First-principles data

ordered VSi₀.₅Ge₀.₅ [Pmmm] was studied in WC, where its near-Fermi-level density of states (DOS, window half-width ≈ 0.2 eV) equals 0.700 states/eV per atom and its mean carrier speed at the Fermi energy equals 4.102 10⁵ m/s.

Within PET-OMAD-S (machine-learned potential), TaWSi₂ [R3̄m] (remark: doubtful: it relaxed to a cell whose proportions differ from the given one's by over 8%) is found to have a stiffness matrix element C11 of 227.3 GPa, a stiffness matrix element C12 of 182.9 GPa, a stiffness matrix element C13 of 156.2 GPa, a stiffness matrix element C33 of 173.6 GPa and a stiffness matrix element C44 of 103.6 GPa.